{"compound": "amorphous HfO2 with 6.7 F per nm²", "system": "surface O atom (bonded to 2 Hf, and to Si of the adsorbate; 2.8 Å below the adsorbate-free surface's top heavy atom) beside intact adsorbed SiF4, coverage 0.84 per nm²", "method": "r2SCAN on r2SCAN+rVV10 geometries", "remark": "one small patch, and a learned potential made the glass; the surface is metastable, as it has a lower form; a bond of the surface opens", "Bader charge of O (ground state) [e]": -1.51, "Bader charge of O (with the core hole, counting its charge) [e]": -0.88}
{"compound": "amorphous InGaZnO4 with 6.9 OH per nm²", "system": "N atom (in C12H29N3Ta; bonded to 2 C and Ta) of the adsorbed product of the step O-H* + Ta(NtBu)(NEt2)3 → O-Ta(NtBu)(NEt2)2* + HNEt2, coverage 0.86 per nm²", "method": "PBEsol ΔSCF on r2SCAN+rVV10 geometries", "remark": "its lab check passed, but had no case like this; one small patch, and a learned potential made the glass; the surface is metastable, as it has a lower form; the product may have lower forms", "core-level N 1s binding energy (from the vacuum level of the adsorbate-free surface, calibrated to one measured line) [eV]": 402.39}
{"compound": "a-InGaZnO (In:Ga:Zn = 5:1:6)", "system": "In atom (bonded to 5 O; 3.56 Å from the defect) at an O vacancy with one H 2.0 Å away (charge -1; as H on metal; the missing O was bonded to 1 In, 1 Ga and 1 Zn; the metals nearest to the vacant site are Zn at 1.6 Å, Ga at 1.7 Å, In at 2.3 Å, Zn at 3.4 Å and In at 3.4 Å)", "method": "DFT-r2SCAN", "remark": "such values missed their lab check, which had only other elements; a learned potential made the glass; it may ionize in a larger cell; metals trap two of the electrons, and in HSE06 such forms are almost never as stable as charge +1", "quadrupole coupling C_Q of ¹¹⁵In [MHz]": 148, "field-gradient asymmetry η": 0.29}
{"compound": "Al₃Hf", "space_group": "I4/mmm", "system": "unsupported 2.88-nm-thick nanosheet with (001) faces, made, D0₂₂ structure, 13 atomic layers, Al-terminated on both faces, 300 K, current along [110]", "method": "PBEsol + non-self-consistent spin-orbit coupling on rescaled r2SCAN geometries", "remark": "not checked against measurements", "ballistic conductance per width [G₀/nm]": 14.1, "ballistic conductance per cross-sectional area [×10¹⁵ S/m²]": 0.381, "ratio to the bulk's ballistic conductance per area": 0.834, "ratio to the bulk's conductivity (at the same constant relaxation time)": 0.633}
{"compound": "amorphous In-Ga-O with In:Ga = 1:1", "system": "O atom (neighbours In at 2.04 Å (which has 5 O), In at 2.07 Å (5 O), In at 2.10 Å (5 O); 2.58 Å from the defect) at an O vacancy (charge +2; the missing O was bonded to 3 In and 1 Ga; nearest metals In at 2.4 Å, In at 2.5 Å, Ga at 2.7 Å, In at 2.7 Å and Ga at 3.2 Å), spectral broadening 1 eV, measured ZnO peak used as the energy calibration standard", "method": "LAK with a full core hole on r2SCAN geometries", "remark": "such values missed their lab check; a learned potential made the glass; the structure isn't a minimum in HSE06", "onset of the O K-edge absorption (where the cross-section reaches 0.25 Mb) [eV]": 531.16, "centroid of the O K-edge absorption (over 528 to 548 eV) [eV]": 538.37, "peak energy of the O K-edge absorption (1st of 3 peaks) [eV]": 532.9, "peak energy of the O K-edge absorption (2nd of 3 peaks) [eV]": 539.1, "peak energy of the O K-edge absorption (3rd of 3 peaks) [eV]": 546.6}
{"compound": "first-formed intermediate in the aqueous reaction of OH⁻ with the SiO₂ model cluster Si(OH)₂F-OSiH₃ that breaks the silicon–oxygen bond", "system": "6 further explicit waters, etchant at 1 mol/L, associative path; at this point: adduct", "method": "B3LYP-D4/C-PCM", "Si-O distance (bond to the leaving group) [Å]": 1.669}
{"compound": "missing O atom near the interface of amorphous La₂O₃ with amorphous SiO₂", "system": "2.4 Å deep in the a-La₂O₃ layer measured from interface 1, bonded to 3 La", "method": "HISS", "remark": "one site in one model; the same calculation in HSE06 missed its lab check", "effective correlation energy U (charge 0) [eV]": 0.47}
{"compound": "WOCl₄ on clean Mo(110)", "system": "molecular adsorption, coverage 0.89 nm⁻²", "method": "r2SCAN+rVV10", "remark": "partly dissociated, with a bond stretched by over 18%; at best metastable, as a reacted form is lower in r2SCAN+rVV10", "net Bader charge on the adsorbate [e]": -2.33, "work function change on adsorption [eV]": 0.46}
{"compound": "wurtzite aluminum nitride", "system": "boron-magnesium pair (B_Al–Mg_Al), charge 0, spin 1/2, about Cs symmetry, nucleus: Al with 4 N at 1.87 to 1.90 Å, 1.9 Å from the atom with the most spin", "method": "r2SCAN on HSE06 geometries", "remark": "the isotropic part lacks core polarization", "isotropic ²⁷Al hyperfine coupling a [MHz]": -26.3, "axial ²⁷Al hyperfine coupling b (A∥ = a + 2b) [MHz]": 1.22}
{"compound": "4H-silicon carbide", "system": "zinc replacing silicon, Si(h) site, M = 2 μB (q = 0) and 1 μB (q = -1), metastable geometry in the 0 and -1 charge states", "method": "DD-r2SCAN", "remark": "the spin is unsure; the carrier changes its orbital on the way; such barriers missed their lab check, and real ones can be far lower", "Marcus capture barrier (hole capture at charge -1) [eV]": 0.23}
{"compound": "the aqueous cleavage of the Si-C bond of SiF3-C≡CH (a cluster model of a low-k film, as made or after a plasma) by acid hydrolysis with H3O⁺", "system": "3 further explicit waters, etchant at 1 mol/L, associative path", "method": "DLPNO-CCSD(T)/CBS//B3LYP-D4 plus ωB97M-V/SMD solvation", "remark": "this method missed its lab check; probably too high, as the hydronium must stay beside the bond", "Gibbs energy of the reactant complex relative to the separated reactants (25 °C) [kJ/mol]": 37.2, "Gibbs energy of the first transition state relative to the separated reactants (Si-O forms and 2 H transfers, 25 °C) [kJ/mol]": 96.2, "Gibbs energy of the intermediate relative to the separated reactants (adduct, 25 °C) [kJ/mol]": 64.8, "Gibbs energy of the second transition state relative to the separated reactants (Si-C breaks and H transfer, 25 °C) [kJ/mol]": 143.5, "Gibbs energy of the product complex relative to the separated reactants (25 °C) [kJ/mol]": -19.5}
{"compound": "α-quartz SiO2", "space_group": "P3221", "system": "Mg on Si's site next to interstitial H, in its lowest form at each charge", "method": "DD-r2SCAN", "remark": "not checked against measurements", "relaxation volume (charge 0) [Å³]": 23.9}